transition-state theory on ωB97M-V//r²SCAN+rVV10 gives the reaction O-H* + Ge2H6 → O-GeH3* + GeH4 on non-crystalline HfO2 with 6.7 surface OH groups per square nanometer (1.19 nm² surface unit cell, gas-phase pressure of 10 Pa) (remark: not checked against measurements; one patch of a glass that a learned potential made) a k_B T² d ln k_des/dT for the gaseous product at 250 °C of 0.39 eV and a common logarithm of k_des in s⁻¹ for the volatile product at 250 °C of 10.3.